Simulation summary

[LAK on r2SCAN geometries] non-crystalline In–Ga–Zn oxide with [In]:[Ga]:[Zn] = 3:2:1, In atom (bonded to 5 O at 2.05 to 2.33 Å), defect-free, quenched sample 5 (remark: such values missed their lab check, which had only other elements; a learned potential made the glass): C_Q (e²qQ/h) of ¹¹⁵In = -313 MHz
[HSE06 on r2SCAN geometries] amorphous In-Ga-Zn oxide (In:Ga:Zn = 2:1:1), O atom (bonded to 1 In, 1 Ga and 1 Zn; 2.55 Å from the defect) at an O vacancy holding one H (charge -1; as H on metal; the missing O was bonded to 1 In and 2 Ga; nearest metals Ga at 1.9 Å, Ga at 2.0 Å, In at 2.3 Å, In at 3.0 Å and Zn at 3.5 Å) (remark: such values missed their lab check; a learned potential made the glass; it may ionize in a larger cell; metals trap two of the electrons, and in HSE06 such forms are almost never as stable as charge +1): NQCC C_Q for ¹⁷O = 4.58 MHz
[r2SCAN+rVV10] α-cristobalite SiO2(101) surface with 4.9 single silanol groups/nm², reaction Sn-O-H* + SiCl4 → Sn-O-SiCl3* + HCl (next cycle's ligand exchange; following O-H* + SnCl4 → O-SnCl3* + HCl and then O-SnCl3* + H2O → O-SnCl2(OH)* + HCl and then O-SnCl2(OH)* + H2O → O-SnCl(OH)2* + HCl and then O-SnCl(OH)2* + H2O → O-Sn(OH)3* + HCl; the grafted Sn is bonded to one O and one OH of the surface), 1.63 nm² cell (remark: the starting surface has a lower form): vacuum-aligned highest occupied eigenvalue of the slab in the final state without any gas-phase product = -8.20 eV, slab ε_LUMO referenced to the vacuum level (after the step, any evolved gas removed) = -3.27 eV, μ_after − μ_before for the surface in this step (per cell, outward component, without any gaseous product) = -0.21 e Å
[r2SCAN ΔSCF on HSE06 geometries] Al2O3 on 4H-SiC(0001), O atom (bonded to 4 Al at 1.87 to 2.20 Å; 4.7 Å from the defect's centre; 4.0 Å into the amorphous Al2O3 from the interface at the C face (000-1) of 4H-SiC) at an O vacancy (charge +2; 1.8 Å into the amorphous Al2O3 from the interface at the C face (000-1) of 4H-SiC) in a stack (remark: atoms' shifts narrowly missed their lab check; one small model of the interface; includes a wider rearrangement of the stack; atoms move off their sites): O 1s core-electron binding energy shift (ΔCEBE), zeroed at the interior average of the amorphous Al2O3 film without the defect = 1.72 eV
[ωB97M-V/SMD//B3LYP-D4] the second transition state in the aqueous cleavage of the Si-N bond of Si(NHSiH3)(NH2)2-NHSiH3 (a cluster model of silicon nitride) by H3PO4 with H3O⁺, 3 further explicit waters, etchant at 1 mol/L, its parts already together, associative path; at this point: H transfer: WBI(Si–N_leaving) = 0.65, partial charge on the central Si from IAO population analysis = 1.74 e, IAO partial charge of the leaving nitrogen atom = -1.05 e
[HSE06] polar orthorhombic (Pca21) Hf0.5Zr0.5O2 with C on 3.12% of the anion sites and compensating vacancies on 3.12% of the O sites, stress-free, one quasi-random Hf16Zr16C2O60 cell (remark: not checked against measurements): a lattice parameter = 5.230 Å, unit-cell edge b = 5.070 Å, c-axis length = 5.092 Å
[r2SCAN] monoclinic gallium(III) oxide, Ga vacancy adjacent to Mg incorporated on the Ga sublattice (V_Ga–Mg_Ga), on the Ga site with 4 O neighbours at a mean 1.84 Å and the Ga site with 6 O neighbours at a mean 2.00 Å, net spin 2 μB at charge -2 and 1 μB at charge -3, in a metastable form at charge -3 (remark: the pair isn't bound at some charges; the host also self-traps holes; its two charges lie on unlike sites; such energies were too low in their lab check): vertical photoluminescence energy for hole capture at charge -3 = 0.82 eV, Franck-Condon photoionization energy for hole release from charge -2 = 2.76 eV
[r2SCAN+rVV10] substrate-free ZrO2 film with a thickness of 6 cation layers, cut parallel to the (001) plane of the polar Pca21 crystal, polar axis c, 1×2 cell, with 2 × (OH⁻ added on the positive face and H⁺ added on the negative face), doped with 2 Ga for Zr and 1 O vacancy per 53 Å² cell, dopants in the middle layers (remark: not checked against measurements; the doped film is only metastable; sensitive to the arrangement of H; the k-mesh can miss a band edge): ionization energy (IE) of the surface toward which the polarization points = 6.06 eV, IP (P⁻ surface) = 5.99 eV, P+ surface electron affinity = 2.65 eV, EA of the negatively polarized surface = 2.58 eV, calculated VBM–CBM gap (counting any surface states) = 3.4 eV
[DD-PBE0] oxygen vacancy (V_O) in amorphous indium niobium oxide with In:Nb = 5:1, Fermi level at the conduction band minimum, against ½O2 (remark: a learned potential made the glass; not checked against measurements; single trapped electrons weren't searched, and may be lower in hybrids): std. dev. of formation energy over sites, q = +2 = 0.42 eV
[ωB97M-V/SMD//B3LYP-D4] aqueous Si-Ge oxidation by CH3CO3H (SiGe cluster model: Si(GeH3)(SiH3)(OH)-GeH3), 3 further explicit waters, etchant at 1 mol/L, multistep oxidation (remark: this method missed its lab check; ωB97M-V's barriers for Ge and SiGe are far above those from measured etch rates): Δ‡G at 25 °C (greatest increase from the reactants or any preceding local minimum) = 87.5 kJ mol⁻¹, log10 k (Eyring, per bond, k in s⁻¹, 25 °C, 1 M etchant) = -2.5, decimal logarithm of the second-order Eyring rate coefficient per bond in dm³ mol⁻¹ s⁻¹ at 25 °C and infinite dilution = -2.5
[r2SCAN] cubic titanium mononitride [Fm-3m, #225], C bound to the N vacancy, C next to 6 Ti: C vibrational energy ħω (lowest of three modes, frozen host lattice) = 81 meV, ħω_2 of C in the frozen host (ω_1 ≤ ω_2 ≤ ω_3) = 81 meV, highest vibrational mode energy ħω of C (host atoms fixed) = 81 meV
[ωB97M-V//r2SCAN+rVV10] hydroxylated (0001) surface of α-Al2O3 with a bridging OH density of 15.3 nm⁻², reaction W(CO)6 → W(CO)5* + CO (neutral ligand's displacement), 1.37 nm² cell (remark: not checked against measurements): adsorption energy before reaction (negative if bound) = -0.48 eV, ΔE_rxn from the separated reactants to the separated products = 0.47 eV, overall reaction energy at the best site found, separated reactants to separated products = 0.22 eV, reaction energy from separated reactants to adsorbed products, before desorption = 0.27 eV, ΔE_des of the gaseous product = 0.20 eV
[LAK on r2SCAN geometries] amorphous In-Ga-Zn oxide (In:Ga:Zn = 2:3:1), In atom (bonded to 5 O; 3.21 Å from the defect) at interstitial H (charge -1; as a hydroxyl; nearest metals Ga at 2.3 Å, Ga at 2.3 Å, Ga at 2.7 Å, In at 2.8 Å and In at 2.9 Å) (remark: such values missed their lab check, which had only other elements; a learned potential made the glass; metals trap two of the electrons, and in HSE06 such forms are almost never as stable as charge +1): C_Q (e²qQ/h) of ¹¹⁵In = 246 MHz
[LAK on r2SCAN geometries] O-site-doped InGaZnO4 (R3m, Se/(Se + O) = 1.56 at.%, N_Se = 7.7×10²⁰ cm⁻³), crystal with Ga and Zn in separate layers, periodic array of neutral dopants, site beside 1 Ga and 3 Zn, at the undoped r2SCAN lattice, site symmetry 3m, no spin-orbit coupling (remark: not checked against measurements; another form is close in energy, and other methods may prefer it; the valence band edge is ill-defined): calculated mean energy of the Se p level in the gap above the valence band edge = 0.30 eV, calculated lowest energy of the Se-derived p level in the gap, relative to the valence band maximum = 0.14 eV, calculated upper edge of the Se p gap level relative to the VBM = 0.42 eV, Se p gap-state occupancy = 100 %, Se localization of the in-gap Se-p level = 32 %
[r2SCAN+rVV10] Pca2₁ Hf0.5Zr0.5O2 with Ba on 3.12% and W on 3.12% of the cation sites, stress-free, one quasi-random Hf15Zr15BaWO64 cell: average QTAIM atomic charge of Ba = 1.54 e, average QTAIM atomic charge of Hf = 2.73 e, average QTAIM atomic charge of Zr = 2.68 e, average QTAIM atomic charge of W = 3.13 e, average QTAIM atomic charge of O = -1.34 e
[collision-limit rate theory on ωB97M-V//ωB97X-D3(BJ)] the gas-phase protolysis Rh(acac)(cod) + HN(CH3)2 → Rh(N(CH3)2)(cod) + Hacac, Hacac: acetylacetone (enol), acac: acetylacetonate, cod: 1,5-cyclooctadiene (remark: this method missed its lab check on rates; no saddle was found, and the real rate may be far lower): log₁₀ of an upper limit to the reaction efficiency per collision at 100 °C in the high-pressure limit = -21.4, log₁₀ of an upper limit to the reaction efficiency per collision at 200 °C in the high-pressure limit = -16.6, log₁₀ of an upper limit to the reaction efficiency per collision at 300 °C in the high-pressure limit = -13.5, log₁₀ of an upper limit to the reaction efficiency per collision at 400 °C in the high-pressure limit = -11.3
[r2SCAN with HSE06 band edges] cubic MgZn7Se8 [F-43m, #216], Pb incorporated on the Mg sublattice (Pb_Mg), an ordered alloy: zero-phonon line (ZPL) for electron capture at q = +1 = 1.33 eV, lattice relaxation energy for electron capture by the +1 charge state = 0.25 eV, average phonon energy for electron capture in charge state +1 = 24 meV, lower limit of the Huang-Rhys parameter for electron capture at q = +1 = 10.2, classical NMP barrier (e⁻ capture, initial charge state +1) = 1.17 eV, full width at half maximum of the emission band at 300 K for electron capture at charge +1 = 0.28 eV
[transition-state theory on r2SCAN+rVV10 with PBEsol's prefactor] single Fe atom adsorbed at the B step edge (triangular microfacet) of Ti(0001) (remark: this method missed its lab check on barriers; the adatom is metastable, as it's lower once it enters or rearranges the surface; functionals disagree on its spin; the prefactor is assumed, and may be tenfold off): step-down rate per path via exchange with a step-edge atom at 25 °C = 1.8e+09 s⁻¹, step-down rate per path via exchange with a step-edge atom at 100 °C = 7.8e+09 s⁻¹, step-down rate per path via exchange with a step-edge atom at 250 °C = 4.2e+10 s⁻¹, step-down rate per path via exchange with a step-edge atom at 400 °C = 1.1e+11 s⁻¹
[r2SCAN] Mo3Al [Pm-3n], Ar migration by the interstitial mechanism, at the highest saddle for diffusion in three dimensions, Ar next to 1 Al and 4 Mo: q_Bader(Ar) = -0.60 e, V_Bader(Ar) = 13.0 Å3
[harmonic transition-state theory on RPBE//rev-vdW-DF2] reaction Hf(N(CH3)2)3(Cp)* → Hf(N(CH3)2)2(Cp)* + N(CH3)2* on Si-terminated HfSi(210) (axes b < c < a) (remark: DFT didn't follow the whole path; the reactant is unbound in this method, so this means little): log10 k_f(200 °C) in s⁻¹ = 5.0, log10 k_f(300 °C) in s⁻¹ = 6.2, log10 k_f(400 °C) in s⁻¹ = 7.1
[r2SCAN] wurtzite AlN [P63mc], Ga on Al's site next to Mg on Al's site, charge -1, atom: N with 2 Al at 1.83 Å, 1 Ga at 1.91 Å and 1 Mg at 2.01 Å, 1.9 Å from the defect: ground-state q_Bader(N) = -2.17 e, change in N Bader charge relative to the perfect crystal = 0.24 e
[HSE06] periclase (magnesia), Ti incorporated on the Mg sublattice adjacent to Li incorporated on the Mg sublattice (Ti_Mg–Li_Mg), charge 0, spin 1/2, about Cs symmetry, nucleus: Ti with 6 O at 1.97 to 2.13 Å, part of the defect and with the most spin (remark: transition-metal guests' couplings missed their lab check; much of the isotropic part may be the PAW potential's error; the orbital term is left out, and may be large): principal titanium-47 hyperfine parameter closest to zero = 26.4 MHz, principal titanium-47 hyperfine parameter of intermediate magnitude = 26.4 MHz, principal titanium-47 hyperfine parameter of greatest magnitude = 79.2 MHz, a_iso^core(⁴⁷Ti) = 60.0 MHz
[transition-state theory with Eckart tunneling on r2SCAN-D4//ωB97X-D3(BJ)] gas-phase protolysis Cu(P(CH3)3)Cp + HCl → Cu(P(CH3)3)Cl + CpH (remark: the same calculation in ωB97M-V missed its lab check on rates): log10 k_HPL at 100 °C (k in cm³/molecule/s) = -13.3, log10 k_HPL at 200 °C (k in cm³/molecule/s) = -13.4, log10 k_HPL at 300 °C (k in cm³/molecule/s) = -13.4, log10 k_HPL at 400 °C (k in cm³/molecule/s) = -13.4
[HSE06] O interstitial in the interfacial region of amorphous Al2O3 on the (-201) surface of β-Ga2O3, 0.7 Å into the β-Ga2O3 from interface 1, bonded to 3 Ga at charge +1, bonded to 3 Ga at charge -2 (remark: one site in one model; a metastable level; not converged with the cell's size; its depth differs with its charge; this method missed its lab check; includes rebonding): vertical level above valence band of β-Ga2O3 (charge -1 to -2) = 5.13 eV, lattice relaxation energy following the vertical -1 → -2 transition = 2.38 eV, vertical level above valence band of β-Ga2O3 (charge -2 to -1) = 0.98 eV, lattice relaxation energy following the vertical -2 → -1 transition = 1.77 eV, ΔQ = (Σ m_i ΔR_i²)^½ between charge states -1 and -2 = 4.8 amu^½ Å